Simulation summary

[PBEsol on HSE06 geometries] bixbyite In2O3 in Ia-3, C on O's site next to a vacancy of O, charge +1, spin 1/2, about C1 symmetry, nucleus: In with 5 O at 2.12 to 2.23 Å and 1 C at 2.45 Å, 2.45 Å from the atom with the most spin (remark: this charge is never the stable one; the isotropic part lacks core polarization): Fermi contact hyperfine parameter a of ¹¹⁵In = 364 MHz, axial hyperfine parameter b for indium-115 (with A∥ = a + 2b) = 31.0 MHz
[hybrid DFT (HSE06)] IGZO in P2/m, #10, vacancy–Ga defect pair (V_In–Ga_Zn), Ga and Zn ordered in rows, charge -1, spin 1/2, on the In site with 6 O at a mean 2.19 Å, about Cs symmetry, nucleus: In with 6 O at 2.11 to 2.29 Å, 3.97 Å from the atom with the most spin, mean of 2 alike (remark: the isotropic part lacks core polarization): Fermi contact hyperfine parameter a of ¹¹⁵In = -2.88 MHz, axial hyperfine parameter b for indium-115 (with A∥ = a + 2b) = 0.25 MHz